Simulation summary

## Co1 Fe4 Pb2 (R-3m)
DFT (PBEsol) results
ρ_calc: 11.34 g/cm³
average nearest-neighbor distance: 2.490 Å
a-axis length: 4.187 Å
c-axis length: 20.16 Å
mean distance d_avg of the 14 nearest atoms from the Pb site: 2.925 Å

## Hg2 Mg1 Se4 Zn1 (Aem2)
DFT (PBEsol) results
ρ_calc: 6.328 g/cm³
average nearest-neighbor distance: 2.530 Å
a-axis length: 8.414 Å
unit-cell edge length b: 8.381 Å
c-axis length: 12.01 Å

## Ni1 Pt1 W2 (Cmcm)
DFT (r2SCAN) results
ρ_calc: 18.02 g/cm³
average nearest-neighbor distance: 2.652 Å

## Nb4 Pd3 Pt1 Si8 (I-42m)
DFT (r2SCAN) results
ρ_calc: 7.614 g/cm³
average nearest-neighbor distance: 2.564 Å
a-axis length: 5.201 Å
c-axis length: 17.91 Å
mean distance d_avg of the 8 nearest atoms from the Pd site: 2.545 Å

## Ca2 O3 Zn1 (P-3m1)
DFT (PBEsol) results
ρ_calc: 4.405 g/cm³
average nearest-neighbor distance: 2.278 Å
a-axis length: 3.282 Å
c-axis length: 7.824 Å
mean distance d_avg of the 6 nearest atoms from the Zn site: 2.216 Å

## Au2 Cd1 S4 Si1 (Pmn2_1)
DFT (r2SCAN) results
ρ_calc: 6.069 g/cm³
average nearest-neighbor distance: 2.239 Å
a-axis length: 7.778 Å
unit-cell edge length b: 7.123 Å
c-axis length: 6.546 Å
mean distance d_avg of the 4 nearest atoms from the Si site: 2.147 Å

## Mg2SnO3 (P2/m)
DFT (r2SCAN) results
ρ_calc: 4.899 g/cm³
average nearest-neighbor distance: 2.077 Å
a-axis length: 6.037 Å
unit-cell edge length b: 3.087 Å
c-axis length: 7.842 Å
β (conventional cell): 92.82 deg

## Co5 Mn1 Sb1 (P4/mmm)
DFT (PBEsol) results
ρ_calc: 9.224 g/cm³
average nearest-neighbor distance: 2.407 Å
a-axis length: 3.468 Å
c-axis length: 7.054 Å
avg. 1NN shell distance (Co site): 2.437 Å

## Cd1 O7 Si2 Zr1 (C2)
hybrid DFT (HSE06) results
ρ_calc: 4.540 g/cm³
average nearest-neighbor distance: 1.719 Å
a-axis length: 6.812 Å
unit-cell edge length b: 8.639 Å
c-axis length: 4.738 Å
β (conventional cell): 102.8 deg

## Br4 C6 F8 N2 O6 (P-1)
r2SCAN+D3(BJ) results
ρ_calc: 2.592 g/cm³
average nearest-neighbor distance: 1.404 Å
a-axis length: 6.094 Å
unit-cell edge length b: 7.943 Å
c-axis length: 9.926 Å
avg. 1NN shell distance (Br site): 1.970 Å

## Au3 Co3 Sn2 (P-4m2)
DFT (PBEsol) results
remark: doubtful
ρ_calc: 13.78 g/cm³
average nearest-neighbor distance: 2.678 Å
a-axis length: 4.090 Å
c-axis length: 7.241 Å
mean distance d_avg of the 12 nearest atoms from the Au site: 2.806 Å

## Ag2 Li2 S4 Ti1 (I-42m)
DFT (PBEsol) results
ρ_calc: 3.708 g/cm³
average nearest-neighbor distance: 2.354 Å
a-axis length: 5.857 Å
c-axis length: 10.59 Å
mean distance d_avg of the 4 nearest atoms from the Li site: 2.414 Å

## Cd3 S1 Se1 Te1 (Imm2)
DFT (r2SCAN) results
ρ_calc: 6.695 g/cm³
average nearest-neighbor distance: 2.767 Å
a-axis length: 4.034 Å
unit-cell edge length b: 5.781 Å
c-axis length: 12.25 Å
mean distance d_avg of the 6 nearest atoms from the Cd site: 2.881 Å

## Ni2BiSbAs2 (P21)
DFT (r2SCAN) results
ρ_calc: 8.846 g/cm³
average nearest-neighbor distance: 2.473 Å
a-axis length: 6.073 Å
unit-cell edge length b: 6.084 Å
c-axis length: 6.078 Å
β (conventional cell): 91.42 deg

## Ba1 Bi1 S1 Se1 (R3m)
DFT (r2SCAN) results
ρ_calc: 6.247 g/cm³
average nearest-neighbor distance: 3.068 Å
a-axis length: 4.730 Å
mean distance d_avg of the 6 nearest atoms from the Ba site: 3.267 Å

## Ga5 Ni1 Ta1 Ti1 (P4/mmm)
DFT (r2SCAN) results
ρ_calc: 8.801 g/cm³
average nearest-neighbor distance: 2.650 Å
a-axis length: 3.748 Å
c-axis length: 8.544 Å
mean distance d_avg of the 12 nearest atoms from the Ga site: 2.793 Å

## As1 P1 Ta1 (P2/c)
DFT (r2SCAN) results
ρ_calc: 9.331 g/cm³
average nearest-neighbor distance: 2.516 Å
a-axis length: 7.663 Å
unit-cell edge length b: 6.726 Å
c-axis length: 9.115 Å
β (conventional cell): 119.6 deg

## Nb8Co (I4/mmm)
DFT (r2SCAN) results
ρ_calc: 8.667 g/cm³
average nearest-neighbor distance: 2.763 Å
a-axis length: 9.664 Å
c-axis length: 3.291 Å
mean distance d_avg of the 8 nearest atoms from the Co site: 2.746 Å

## Ca1 Rh1 S3 (Cmcm)
DFT (r2SCAN) results
ρ_calc: 4.336 g/cm³
average nearest-neighbor distance: 2.477 Å
a-axis length: 3.623 Å
unit-cell edge length b: 11.26 Å
c-axis length: 8.981 Å
mean distance d_avg of the 2 nearest atoms from the S site: 2.387 Å

## Bi1 Ca1 Cu1 (Pnma)
DFT (PBEsol) results
ρ_calc: 7.513 g/cm³
average nearest-neighbor distance: 2.837 Å
a-axis length: 7.597 Å
unit-cell edge length b: 4.621 Å
c-axis length: 7.872 Å
d_min(Bi–any atom): 2.701 Å

## Fe4CoZn5 (P4/mmm)
DFT (PBEsol) results
ρ_calc: 8.475 g/cm³
average nearest-neighbor distance: 2.534 Å
a-axis length: 2.535 Å
c-axis length: 18.57 Å
mean distance d_avg of the 8 nearest atoms from the Zn site: 2.552 Å

## Bi1 Ca2 O6 Sb1 (C2/m)
DFT (PBEsol) results
ρ_calc: 6.048 g/cm³
average nearest-neighbor distance: 2.097 Å
a-axis length: 9.906 Å
unit-cell edge length b: 5.850 Å
c-axis length: 5.770 Å
β (conventional cell): 123.6 deg

## Cu1 La2 N3 (Immm)
DFT (r2SCAN) results
ρ_calc: 7.056 g/cm³
average nearest-neighbor distance: 2.138 Å
a-axis length: 3.647 Å
unit-cell edge length b: 3.925 Å
c-axis length: 12.61 Å
mean distance d_avg of the 4 nearest atoms from the Cu site: 1.973 Å

## S1 Sc2 Te2 (Cm)
r2SCAN+D3(BJ) results
ρ_calc: 4.679 g/cm³
average nearest-neighbor distance: 2.710 Å
a-axis length: 14.53 Å
unit-cell edge length b: 3.739 Å
c-axis length: 10.02 Å
β (conventional cell): 100.5 deg

## Cu1 Ni5 Si4 (P4/mmm)
DFT (r2SCAN) results
ρ_calc: 7.149 g/cm³
average nearest-neighbor distance: 2.371 Å
a-axis length: 2.799 Å
c-axis length: 13.92 Å
avg. 1NN shell distance (Si site): 2.505 Å

## Mg2 Pb1 Se2 Te1 (Cmc2_1)
hybrid DFT (HSE06) results
ρ_calc: 4.723 g/cm³
average nearest-neighbor distance: 2.678 Å
a-axis length: 14.36 Å
unit-cell edge length b: 7.822 Å
c-axis length: 6.780 Å
mean distance d_avg of the 4 nearest atoms from the Pb site: 3.083 Å

## Ba1 Ni1 O8 Te2 (R-3)
DFT (r2SCAN) results
ρ_calc: 5.506 g/cm³
average nearest-neighbor distance: 1.947 Å
a-axis length: 5.168 Å

## Pb3 Se2 Sn2 Te3 (Imm2)
DFT (PBEsol) results
ρ_calc: 7.610 g/cm³
average nearest-neighbor distance: 3.066 Å
a-axis length: 4.408 Å
unit-cell edge length b: 6.273 Å
c-axis length: 22.09 Å
mean distance d_avg of the 6 nearest atoms from the Pb site: 3.137 Å

## Mo1 Ta2 Ti1 (Fm-3m)
DFT (r2SCAN) results
ρ_calc: 12.33 g/cm³
average nearest-neighbor distance: 2.807 Å
a-axis length: 6.483 Å
d_min(Mo–any atom): 2.807 Å

## Br1 Cl1 I1 Y1 (P-1)
DFT (PBEsol) results
ρ_calc: 4.530 g/cm³
average nearest-neighbor distance: 2.836 Å
a-axis length: 7.775 Å
unit-cell edge length b: 7.880 Å
c-axis length: 8.148 Å
mean distance d_avg of the 9 nearest atoms from the Y site: 3.026 Å

## S1 Sb2 Sr4 (I4/mmm)
DFT (r2SCAN) results
ρ_calc: 4.006 g/cm³
average nearest-neighbor distance: 2.987 Å
a-axis length: 5.475 Å
c-axis length: 17.31 Å
mean distance d_avg of the 5 nearest atoms from the S site: 2.804 Å

## C1 Ge3 Sn8 (P3m1)
DFT (r2SCAN) results
ρ_calc: 5.661 g/cm³
average nearest-neighbor distance: 2.557 Å
a-axis length: 4.322 Å
c-axis length: 21.39 Å
mean distance d_avg of the 4 nearest atoms from the Sn site: 2.715 Å